hexagonal GaN, iron–phosphorus defect pair (Fe_Ga–P_N), charge 0, spin 5/2, about C3v symmetry, nucleus: Ga with 4 N at 1.94 to 1.96 Å, 3.22 Å from the atom with the most spin, mean of 6 alike by PBEsol on HSE06 geometries → ⁶⁹Ga quadrupole coupling constant 4.55 MHz, Voronoi spin population of the atom 0.013 electrons
beta-Ga2O3 [C2/m, no. 12], nitrogen–tin defect pair (N_O–Sn_Ga), charge +1, spin 1/2, on the Ga site with 6 O at a mean 2.00 Å and the O site with 3 Ga at a mean 1.87 Å, about Cs symmetry, nucleus: Ga with 4 O at 1.82 to 1.89 Å, 3.46 Å from the atom with the most spin, mean of 2 alike by HSE06 → ⁶⁹Ga quadrupole coupling constant 20.6 MHz, EFG asymmetry (Vxx − Vyy)/Vzz 0.50, Voronoi spin population of the atom -0.001 electrons, local p-channel spin population (PAW-sphere projection) -0.001 electrons